DFT results

According to GGA-PBEsol, CoNi3Cu2In2 [Fmmm] (remark: doubtful: the cell and its end members may not have kept one structure) has a mixing energy relative to Ni2CuIn and Co2CuIn in the P4/mmm structure of 13.12 meV per atom.